Simulation summary

orthorhombic Zr3Ta3Ga4 in Amm2, no. 38 / PET-OMat-S (machine-learned potential) / minimum optical phonon frequency ω_min at the Γ point (imaginary modes negative) 88.50 cm^-1
monoclinic Y4AsO4Cl in C2/m, no. 12 / SevenNet-l3i5 (machine-learned potential) / minimum optical phonon frequency ω_min at the Γ point (imaginary modes negative) 45.74 cm^-1
rhombohedral Sb2Se2Te in R-3m, no. 166, (0001) biaxial strain, ε = -1% / PBE+D3(BJ) / minimum optical phonon frequency ω_min at the Γ point (imaginary modes negative) 58.04 cm^-1
trigonal GeSi2 in P-3m1, no. 164, uniaxially strained by -2.4% along [1-100] / PBEsol / minimum optical phonon frequency ω_min at the Γ point (imaginary modes negative) 70.01 cm^-1
CsNaClI in R3m / PET-OMAD-S (machine-learned potential) / minimum optical phonon frequency ω_min at the Γ point (imaginary modes negative) 50.52 cm^-1
rhombohedral ZnGeN2 in R3m, no. 160 / RPBE / minimum optical phonon frequency ω_min at the Γ point (imaginary modes negative) 118.7 cm^-1
tetragonal CdO in P4/nmm, no. 129, at the lattice parameters of SnO / LDA / minimum optical phonon frequency ω_min at the Γ point (imaginary modes negative) -220.6 cm^-1
tetragonal CoNiSi4 in P4/mmm, no. 123 / GFN1-xTB (tight binding) / minimum optical phonon frequency ω_min at the Γ point (imaginary modes negative) -40.86 cm^-1
tetragonal PbCaHf2O6 in P4/mmm, no. 123 / MACE-MPA-0+D3(BJ) (machine-learned potential) / minimum optical phonon frequency ω_min at the Γ point (imaginary modes negative) -192.3 cm^-1
trigonal SnPbSSe in P3m1, no. 156 / LDA / minimum optical phonon frequency ω_min at the Γ point (imaginary modes negative) 40.89 cm^-1
monoclinic ScBP2 in Cm, no. 8 / MACE-MPA-0 (machine-learned potential) / minimum optical phonon frequency ω_min at the Γ point (imaginary modes negative) 85.48 cm^-1
B2 NiAl in Pm-3m, no. 221, (111) plane strained biaxially by +1.6%, remaining dimensions unchanged / PBE / minimum optical phonon frequency ω_min at the Γ point (imaginary modes negative) 270.2 cm^-1
trigonal HfSSe in P3m1, no. 156, +4.5% [0001]/[1-100] shear strain / PBE+D3(BJ) / minimum optical phonon frequency ω_min at the Γ point (imaginary modes negative) 107.0 cm^-1
cubic InP in F-43m, no. 216, +3.6% [110]/[001] shear strain / revPBE / minimum optical phonon frequency ω_min at the Γ point (imaginary modes negative) 272.6 cm^-1
rhombohedral perovskite LaAlO3 / MACE-MPA-0 (machine-learned potential) / minimum optical phonon frequency ω_min at the Γ point (imaginary modes negative) 43.73 cm^-1
orthorhombic TiSiO4 in Cmmm, no. 65 / PBEsol / minimum optical phonon frequency ω_min at the Γ point (imaginary modes negative) 85.96 cm^-1